Simulation summary

Ba3Mo2O9 (R-3c, no. 167), gap: HSE06, wavelength: 589, thickness: 500; r2SCAN with independent particles and HSE06's gap, where absorption reaches 1 per μm (remark: by direct transitions alone, 0.13 eV above the indirect gap); photon energy at which absorption reaches 1 per μm: 4.49 eV